Calculated properties

[PBEsol on HSE06 geometries] monoclinic ZrO2 [P21/c], Ga on Zr's site, charge +1, spin 1, about C1 symmetry, nucleus: Zr with 7 O at 2.06 to 2.27 Å, 3.72 Å from the atom with the most spin (remark: a lower, rearranged state exists): atomic spin population (Voronoi partitioning) = -0.016 electrons
[ωB97M-V//ωB97X-D3(BJ)] gas-phase ligand exchange Co(acac)2 + SiH(CH3)3 → CoH(acac) + Si(CH3)3(OC(CH3)(CHC(CH3)(O))), acac: acetylacetonate (remark: not checked against measurements; the saddle lies below the separated products): enthalpy change from separated reactants to the quartet-path TS at 298 K = 84.6 kJ mol⁻¹
[ωB97X-D3(BJ)] oxidative addition RuCl₂(CO)₂(g) + H₂O(g) → RuH(OH)Cl₂(CO)₂(g): ΔrS(298 K, 1 bar) = -148.7 J/(mol K), ZPE contribution to the enthalpy of reaction = 4.6 kJ mol⁻¹
[r²SCAN] amorphous mixed oxide of indium, gallium and zinc in the atomic proportions 10:1:1, O atom (bonded to 3 In; 3.19 Å from the defect) at an O vacancy with one H 3.6 Å away (charge -1; as H on metal; the missing O was bonded to 3 In and 1 Zn; the metals nearest to the vacant site are In at 1.7 Å, In at 2.0 Å, In at 2.3 Å, In at 3.5 Å and In at 3.9 Å) (remark: such values missed their lab check; a learned potential made the glass; it may ionize in a larger cell; metals trap two of the electrons, and in HSE06 such forms are almost never as stable as charge +1): ¹⁷O NMR quadrupolar coupling parameter C_Q = -3.35 MHz, quadrupolar asymmetry parameter ηQ = 0.59
[RPBE//rev-vdW-DF2] the reaction SiH3Cl* → SiH2Cl* + H* on Si-terminated NbSi2(10-12) precovered with 3.9 N(CH3)2 per nm², 1.53 nm² cell (remark: not checked against measurements; an adsorbed state may be short-lived): energy change of the surface reaction, each species adsorbed on its own = -0.08 eV
[DD-RSH-CAM] ordered In₀.₂₅Al₀.₇₅P [P4̄3m], interstitial Pd, atomically ordered alloy (remark: a lower state may be missing; less sure for a partly filled d or f shell; this method missed its lab check): (0/+) charge transition level above the VBM = 0.25 eV, (0/+) charge transition level below the CBM = 2.30 eV
[r2SCAN+rVV10//rev-vdW-DF2] CH₃NCH* → CH₃N* + CH* on Al-terminated Ni₂Al₃(101̄1) (remark: the same calculation in rev-vdW-DF2 missed its lab check): ETS − EIS, with the adsorbed reactant as initial state = 1.62 eV
[LDA] bilayer of α-In₂Se₃-type In₂S₃, upper layer fourfold side up and lower layer fourfold side down, sliding from AbBcA BaCcB to AbBcA CbAaC stacking, in-plane lattice strained -2% along both axes, site letters run upward, cations lowercase and anions uppercase (remark: not checked against measurements; a layer's own planes slip at some shifts, so it may keep its form only by symmetry; the LDA lacks long-range dispersion): binding energy between the layers = 9.71 meV/Å²